Calculated properties

neutral In atom interacting with a neutral Ba atom in vacuum, energetically lowest electronic state obtained by scalar-relativistic r²SCAN -> HOMO energy at 0.8 Å -3.32 eV, HOMO energy at 0.9 Å -2.71 eV, HOMO energy at 1 Å -2.54 eV, HOMO energy at 1.1 Å -2.81 eV, HOMO energy at 1.2 Å -2.94 eV, HOMO energy at 1.3 Å -2.98 eV
neutral Kr atom interacting with a neutral La atom in vacuum, energetically lowest electronic state obtained by scalar-relativistic r²SCAN -> HOMO energy at 1.4 Å -2.90 eV, HOMO energy at 1.5 Å -2.81 eV, HOMO energy at 1.6 Å -2.44 eV, HOMO energy at 1.8 Å -2.77 eV, HOMO energy at 2 Å -2.74 eV, HOMO energy at 2.2 Å -2.85 eV
neutral In atom interacting with a neutral Ta atom in vacuum, energetically lowest electronic state obtained by scalar-relativistic r²SCAN -> HOMO energy at 2.6 Å -4.28 eV
neutral Mg atom interacting with a neutral Nb atom in vacuum, energetically lowest electronic state obtained by scalar-relativistic r²SCAN -> HOMO energy at 0.5 Å -4.27 eV, HOMO energy at 0.6 Å -3.79 eV, HOMO energy at 0.7 Å -3.59 eV, HOMO energy at 0.8 Å -3.35 eV, HOMO energy at 0.9 Å -3.14 eV, HOMO energy at 1 Å -3.68 eV
neutral B atom interacting with a neutral Cl atom in vacuum, energetically lowest electronic state obtained by scalar-relativistic r²SCAN -> HOMO energy at 0.07 Å -3.08 eV, HOMO energy at 0.1 Å -3.01 eV, HOMO energy at 0.125 Å -2.89 eV, HOMO energy at 0.15 Å -2.86 eV, HOMO energy at 0.2 Å -1.33 eV, HOMO energy at 0.25 Å -1.90 eV
neutral Sr atom interacting with a neutral Ir atom in vacuum, energetically lowest electronic state obtained by scalar-relativistic r²SCAN -> HOMO energy at 0.35 Å -4.51 eV, HOMO energy at 0.4 Å -3.52 eV, HOMO energy at 0.45 Å -1.90 eV, HOMO energy at 0.5 Å -2.00 eV, HOMO energy at 0.6 Å -2.44 eV, HOMO energy at 0.7 Å -2.24 eV
neutral N atom interacting with a neutral V atom in vacuum, energetically lowest electronic state obtained by scalar-relativistic r²SCAN -> HOMO energy at 0.35 Å -2.44 eV, HOMO energy at 0.4 Å -1.37 eV, HOMO energy at 0.45 Å -2.86 eV, HOMO energy at 0.5 Å -2.87 eV, HOMO energy at 0.6 Å -2.88 eV, HOMO energy at 0.7 Å -2.94 eV
neutral Pd atom interacting with a neutral Cs atom in vacuum, energetically lowest electronic state obtained by scalar-relativistic r²SCAN -> HOMO energy at 2.4 Å -2.98 eV
neutral C atom interacting with a neutral Mo atom in vacuum, energetically lowest electronic state obtained by scalar-relativistic r²SCAN -> HOMO energy at 0.125 Å -5.06 eV, HOMO energy at 0.15 Å -5.09 eV, HOMO energy at 0.2 Å -5.14 eV, HOMO energy at 0.25 Å -4.53 eV, HOMO energy at 0.3 Å -3.48 eV, HOMO energy at 0.35 Å -3.15 eV
neutral Na atom interacting with a neutral Ba atom in vacuum, energetically lowest electronic state obtained by scalar-relativistic r²SCAN -> HOMO energy at 3 Å -2.29 eV, HOMO energy at 3.25 Å -2.61 eV, HOMO energy at 3.5 Å -2.65 eV
an isolated pair of neutral Ne and Te atoms, lowest electronic state found by scalar-relativistic r²SCAN -> HOMO energy at 0.2 Å -2.08 eV, HOMO energy at 0.25 Å -2.88 eV, HOMO energy at 0.3 Å -2.21 eV, HOMO energy at 0.35 Å -5.08 eV, HOMO energy at 0.4 Å -5.31 eV, HOMO energy at 0.45 Å -4.91 eV
neutral Ga atom interacting with a neutral Mo atom in vacuum, energetically lowest electronic state obtained by scalar-relativistic r²SCAN -> HOMO energy at 0.3 Å -3.66 eV, HOMO energy at 0.35 Å -3.55 eV, HOMO energy at 0.4 Å -3.98 eV, HOMO energy at 0.45 Å -4.02 eV, HOMO energy at 0.5 Å -4.48 eV, HOMO energy at 0.6 Å -4.15 eV
neutral Cd atom interacting with a neutral Sn atom in vacuum, energetically lowest electronic state obtained by scalar-relativistic r²SCAN -> HOMO energy at 2.4 Å -4.55 eV, HOMO energy at 2.6 Å -4.41 eV
neutral H atom interacting with a neutral Al atom in vacuum, energetically lowest electronic state obtained by scalar-relativistic r²SCAN -> HOMO energy at 0.6 Å -4.15 eV, HOMO energy at 0.7 Å -4.27 eV, HOMO energy at 0.8 Å -4.37 eV, HOMO energy at 0.9 Å -4.45 eV, HOMO energy at 1 Å -4.54 eV, HOMO energy at 1.1 Å -4.62 eV
neutral Ne atom interacting with a neutral Ag atom in vacuum, energetically lowest electronic state obtained by scalar-relativistic r²SCAN -> HOMO energy at 0.2 Å -5.08 eV, HOMO energy at 0.25 Å -4.97 eV, HOMO energy at 0.3 Å -4.86 eV, HOMO energy at 0.35 Å -4.71 eV, HOMO energy at 0.4 Å -3.73 eV, HOMO energy at 0.45 Å -4.13 eV
neutral S atom interacting with a neutral Sn atom in vacuum, energetically lowest electronic state obtained by scalar-relativistic r²SCAN -> HOMO energy at 1.2 Å -4.28 eV, HOMO energy at 1.3 Å -4.61 eV, HOMO energy at 1.4 Å -4.96 eV, HOMO energy at 1.5 Å -5.31 eV, HOMO energy at 1.6 Å -5.63 eV, HOMO energy at 1.8 Å -6.17 eV